We ran PET-OMat-S (machine-learned potential) on NaAlS$_{2}$ (space group C2) (remark: without LO-TO splitting) and found that its highest optical phonon frequency at Γ is 510 cm-1.